Co1 Ir1 Rb1 S3 in P2$_1$/m, no. 11 | r²SCAN | electrons per atom (filled shells, S 3p): 4.7 | band centre from the valence band top (filled shells, S 3p): -3.96 eV
Ba1 Ca1 O7 V2 in Pnma, no. 62 | HSE | computed band gap: 4.85 eV
Ge2 Mg1 Pt2 Sr1 in P$\bar{3}$m1, no. 164 | r²SCAN | bulk modulus: 90 GPa
Na2Mn(SO4)2 in C2/c | r2SCAN+U | hole mass (along a): 3.5 m_e | hole mass (along b): 44 m_e